r²SCAN ΔSCF on r²SCAN+rVV10 geometries predicts that a C atom (bonded to 3 H and C; one of 3 alike) of intact adsorbed dicobalt hexacarbonyl tert-butylacetylene on fluorinated (-111) surface of monoclinic HfO2 with 18.3 F atoms per nm² (surface coverage 0.76 nm⁻²) (remark: not checked against measurements; the surface is metastable, as it has a lower form; a bond of the surface opens) has an initial-state part of the C 1s shift (relative to C bonded to 3 H and C in gaseous CCTBA) of 0.78 eV.

r2SCAN predicts that the Si-Hf pair (Si_{Y}–Hf_{Y}) in C-type Y2O3 (charge -2, C1 symmetry, local vibrational mode: the only one found about its light atoms, mainly a stretch of O-Si) (remark: its lab check passed, but had no case like this) has an isotope shift of the harmonic wavenumber (³⁰Si in place of ²⁸Si at the defect's Si) of -3.9 cm-1 and an isotope shift of the harmonic wavenumber (¹⁸O in place of ¹⁶O at an O 1.76 Å from the defect's Si) of -20.5 cm-1.

HSE06 on r²SCAN geometries gives an In atom (bonded to 6 O at 2.09 to 2.34 Å) in amorphous In-Ga-Zn-O (In:Ga:Zn = 3:1:1) (defect-free quenched configuration #7) (remark: such values missed their lab check, which had only other elements; a learned potential made the glass) a quadrupole coupling C_Q of ¹¹⁵In of -184 MHz.

G0W0@ωB97X-D3(BJ)//ωB97X-D3(BJ) predicts that gaseous SbMe2(OiPr) (name: isopropoxodimethylantimony) (remark: not checked against measurements) has a binding energy of occupied level 2 (counted from the highest, with levels of like energy grouped) of 9.6 eV, a binding energy of occupied level 3 (counted from the highest, with levels of like energy grouped) of 10.7 eV, a binding energy of occupied level 4 (counted from the highest, with levels of like energy grouped) of 11.0 eV, a binding energy of occupied level 5 (counted from the highest, with levels of like energy grouped) of 12.7 eV, a binding energy of occupied level 6 (counted from the highest, with levels of like energy grouped) of 12.9 eV and a binding energy of occupied level 7 (counted from the highest, with levels of like energy grouped) of 13.9 eV.

RPBE ΔSCF on r²SCAN+rVV10 geometries predicts that a C atom (bonded to H, 2 C and Ru; one of 4 alike) of intact adsorbed (2,4-dimethylpentadienyl)(ethylcyclopentadienyl)ruthenium on bare Mo(110) (coverage 0.89 per nm²) (remark: its lab check passed, but had no case like this; partly dissociated, with a bond stretched by over 18%; a charge-transfer final state, so the main line may lie higher) has a core-level C 1s binding energy (from the Fermi level, calibrated to one measured line) of 284.65 eV.

HSE06 on r²SCAN geometries predicts that an O atom (neighbours Ga at 2.00 Å (which has 4 O), In at 2.15 Å (5 O), In at 2.24 Å (6 O), In at 2.39 Å (6 O); 2.19 Å from the defect) at an O vacancy (charge +2; the missing O was bonded to 1 In and 3 Ga; nearest metals Ga at 2.2 Å, Ga at 2.3 Å, Ga at 2.3 Å, In at 2.7 Å and Ga at 3.0 Å) in amorphous indium gallium oxide with an atomic In:Ga ratio of 1:1 (remark: such values missed their lab check; a learned potential made the glass) has a quadrupole coupling C_Q of ¹⁷O of -1.82 MHz and a field-gradient asymmetry η of 0.65.

r2SCAN gives ZnTe (F-43m) with Li on 1.56% of the Zn sites (2.8×10²⁰ cm⁻³) (periodic array of neutral dopants, at the undoped r2SCAN+rVV10 lattice, no spin-orbit coupling) (remark: not checked against measurements) a shift of the valence band edge on doping (aligned at the host's cores) of 0.030 eV, a spectral weight kept by the valence band edge of 98 %, a share of the valence band edge on Li of 0.2 %, a shift of the conduction band edge on doping (aligned at the host's cores) of 0.035 eV, a spectral weight kept by the conduction band edge of 97 % and a share of the conduction band edge on Li of 0.0 %.

PBEsol ΔSCF on HSE06 geometries gives a Si atom (bonded to 1 O at 1.68 Å, 1 Ge at 2.41 Å and 2 Si at 2.41 to 2.58 Å; 1.4 Å from the defect's centre; 0.4 Å into the Si0.5Ge0.5 from the interface) at an O vacancy (charge 0; 0.7 Å into the amorphous SiO2 from the interface) in a stack of SiO2-capped Si0.5Ge0.5(001) pseudomorphically strained to silicon (remark: atoms' shifts narrowly missed their lab check; one small model of the interface; the alloy is an ordered stand-in; the frozen core made Si's shifts 12% too large in test molecules) a core-level Si 2p binding-energy shift (relative to the same atom without the defect) of -0.43 eV, an initial-state part of the Si 2p shift (relative to the same atom without the defect) of -0.08 eV and a final-state (screening) part of the Si 2p shift (relative to the same atom without the defect) of -0.35 eV.